Compound, Case, Method, Remark, ΔEB(Au 4f) relative to Au_Si (q = -1) [eV]
diamond cubic silicon, "Na_i-Au_Si, charge -2, atom: Au with 4 Si at 2.31 to 2.44 Å and 1 Na at 2.55 Å, part of the defect", HSE06 ΔSCF on r²SCAN geometries, "such values missed their lab check, which had only other elements; the reference defect: the ground state's spin is unsure; one k-point can split like atoms by about 0.3 eV; the frozen core may make Au's shifts too large", -1.20